Simulation summary

hydroxylated (-111) surface of monoclinic ZrO<sub>2</sub> with 4.5 bridging OH groups per nm², C atom (bonded to 3 H and In; 3.5 Å above the adsorbate-free surface's top heavy atom) of intact adsorbed InMe3, adsorbed at an areal density of 0.75/nm²; PBEsol ΔSCF on r2SCAN+rVV10 geometries (remark: its lab check passed, but had no case like this; a bond of the surface opens); binding energy E<sub>b</sub> of the carbon 1s level with respect to the vacuum level of the surface without adsorbates (calibrated to one measured line): 288.00 eV
bare wurtzite ZnO(10-10) surface, C atom (in C9H21O3Ti; bonded to H, O and 2 C; C-O 1.42 Å, C-C 1.52 Å) of the adsorbed product of the step Ti(OiPr)4 → Ti(OiPr)3* + OiPr*, adsorbed at an areal density of 0.75/nm²; PBEsol ΔSCF on r2SCAN+rVV10 geometries (remark: its lab check passed, but had no case like this; the product may have lower forms); binding energy E<sub>b</sub> of the carbon 1s level with respect to the vacuum level of the surface without adsorbates (calibrated to one measured line): 292.35 eV
OH-terminated m-HfO<sub>2</sub>(-111) (terminal OH: 2.3 nm⁻², bridging OH: 2.3 nm⁻²), C atom (in C3H7AlO; bonded to 3 H and C; one of 2 alike) of the adsorbed product of the step O-H* + O-AlMe(OiPr)* → (O)2Al(OiPr)* + CH4 (earlier: AlMe2(OiPr) monomer binds at O-H and loses Me as CH4), adsorbed at an areal density of 0.76/nm²; HSE06 ΔSCF on r2SCAN+rVV10 geometries (remark: its lab check passed, but had no case like this; the product may have lower forms); binding energy E<sub>b</sub> of the carbon 1s level with respect to the vacuum level of the surface without adsorbates (calibrated to one measured line): 289.81 eV
(101) facet of SiO<sub>2</sub> in the α-cristobalite phase capped with 4.9 OCH<sub>3</sub> per nm², C atom (in C2H6Ga; bonded to 3 H and Ga; one of 2 alike) of reacted GaMe3 (split into C2H6Ga (on O) and C2H6 (with CH3 from the slab, with no bond to the surface)), adsorbed at an areal density of 0.61/nm²; HSE06 ΔSCF on r2SCAN+rVV10 geometries (remark: its lab check passed, but had no case like this; other products may be lower); binding energy E<sub>b</sub> of the carbon 1s level with respect to the vacuum level of the surface without adsorbates (calibrated to one measured line): 288.27 eV
bare Au(111), C atom (in C3H9Si; bonded to 3 H and Si; one of 3 alike) of the adsorbed product of the step SiMe3(NMe2) → SiMe3* + NMe2*, coverage 0.86 per nm²; r2SCAN ΔSCF on r2SCAN+rVV10 geometries (remark: its lab check passed, but had no case like this; the real surface's full reconstruction is left out; the product may have lower forms); C 1s binding energy (referenced to the Fermi level, calibrated to one measured line): 283.56 eV
clean InP(110), C atom (bonded to 3 H and N; one of 6 alike) of intact adsorbed HfCp(NMe2)3, adsorbed at an areal density of 0.68/nm²; HSE06 ΔSCF on r2SCAN+rVV10 geometries (remark: its lab check passed, but had no case like this); binding energy E<sub>b</sub> of the carbon 1s level with respect to the vacuum level of the surface without adsorbates (calibrated to one measured line): 291.11 eV
hydroxylated MgO(111), with 13.1 bridging OH per nm², C atom (bonded to 3 H and In; one of 3 alike) of intact adsorbed InMe3, coverage 1.09 per nm²; HSE06 ΔSCF on r2SCAN+rVV10 geometries (remark: its lab check passed, but had no case like this); binding energy E<sub>b</sub> of the carbon 1s level with respect to the vacuum level of the surface without adsorbates (calibrated to one measured line): 286.91 eV
bare Co(0001), C atom (in CH3; bonded to 3 H, and to 3 Co of the surface) of reacted AlHMe2 (split into CH3Al (on Co), H (on Co) and CH3 (on Co)), coverage 1.19 per nm²; RPBE ΔSCF on r2SCAN+rVV10 geometries (remark: its lab check passed, but had no case like this; other products may be lower); C 1s binding energy (referenced to the Fermi level, calibrated to one measured line): 283.89 eV
pristine iridium (111) substrate, C atom (in C5O5W; bonded to O and W, and to Ir of the surface; one of 2 alike) of the adsorbed product of the step W(CO)6 → W(CO)5* + CO*, adsorbed at an areal density of 0.98/nm²; PBEsol ΔSCF on r2SCAN+rVV10 geometries (remark: its lab check passed, but had no case like this; the product may have lower forms); C 1s binding energy (referenced to the Fermi level, calibrated to one measured line): 285.58 eV
bare Rh(111), C atom (in CH3Al; bonded to 3 H and Al) of the adsorbed product of the step AlMe2* → AlMe* + Me* (earlier: AlMe3 monomer dissociates at its bond to Me), coverage 1.01 per nm²; r2SCAN ΔSCF on r2SCAN+rVV10 geometries (remark: its lab check passed, but had no case like this; the product may have lower forms); C 1s binding energy (referenced to the Fermi level, calibrated to one measured line): 283.50 eV
Cl-terminated Si<sub>0.5</sub>Ge<sub>0.5</sub>(100)-(2×1) (one Cl per dimer atom), C atom (bonded to H and 2 C; one of 3 alike) of intact adsorbed pyridine, adsorbed at an areal density of 0.82/nm²; r2SCAN ΔSCF on r2SCAN+rVV10 geometries (remark: one random arrangement of the alloy; a bond of the surface opens; less sure, as electrons probably drifted into a level that the hole pulls down); binding energy E<sub>b</sub> of the carbon 1s level with respect to the vacuum level of the surface without adsorbates (calibrated to one measured line): 291.33 eV
InGaZnO<sub>4</sub> (amorphous, 6.9 surface OH per nm²), C atom (in C12H33HfN4; bonded to 2 H, N and C; one of 4 alike) of reacted Hf(NEtMe)4 (turned into C12H33HfN4 (with H from the slab, on Ga and O)), adsorbed at an areal density of 0.43/nm²; HSE06 ΔSCF on r2SCAN+rVV10 geometries (remark: its lab check passed, but had no case like this; one small patch, and a learned potential made the glass; the surface is metastable, as it has a lower form; other products may be lower); binding energy E<sub>b</sub> of the carbon 1s level with respect to the vacuum level of the surface without adsorbates (calibrated to one measured line): 290.36 eV
bare Mo(110), C atom (bonded to H, C and 2 Co, and to 3 Mo of the surface) of intact adsorbed dicobalt hexacarbonyl tert-butylacetylene, coverage 0.65 per nm²; RPBE ΔSCF on r2SCAN+rVV10 geometries (remark: its lab check passed, but had no case like this; partly dissociated, with a bond stretched by over 18%); C 1s binding energy (referenced to the Fermi level, calibrated to one measured line): 284.37 eV
adsorbate-free Ge(100) with buckled Ge-Ge dimers in a p(2×2) arrangement, C atom (bonded to O and 2 C, and to Ge of the surface) of intact adsorbed acetone, adsorbed at an areal density of 0.78/nm²; PBEsol ΔSCF on r2SCAN+rVV10 geometries; binding energy E<sub>b</sub> of the carbon 1s level with respect to the vacuum level of the surface without adsorbates (calibrated to one measured line): 290.01 eV
pristine ruthenium (0001) substrate, C atom (bonded to H, O and 2 C; C-O 1.43 Å, C-C 1.51 to 1.52 Å; one of 3 alike) of intact adsorbed Hf(OiPr)4, adsorbed at an areal density of 0.63/nm²; PBEsol ΔSCF on r2SCAN+rVV10 geometries (remark: its lab check passed, but had no case like this); C 1s binding energy (referenced to the Fermi level, calibrated to one measured line): 286.21 eV
diamond(111) slab whose top C atoms each bear a single H, surface C atom (bonded to 3 C, and to Mo of the adsorbate; 0.1 Å above the adsorbate-free surface's top heavy atom) beside the adsorbed product of the step C-H* + MoO2Cl2 → C-MoO2Cl* + HCl, adsorbed at an areal density of 1.14/nm²; r2SCAN ΔSCF on r2SCAN+rVV10 geometries (remark: its lab check passed, but had no case like this; the product may have lower forms); binding energy E<sub>b</sub> of the carbon 1s level with respect to the vacuum level of the surface without adsorbates (calibrated to one measured line): 287.98 eV; XPS chemical shift of C 1s from the substrate component: -0.22 eV; initial-state contribution to the substrate-referenced carbon 1s binding-energy shift: 0.17 eV; C 1s final-state shift vs. the substrate line: -0.39 eV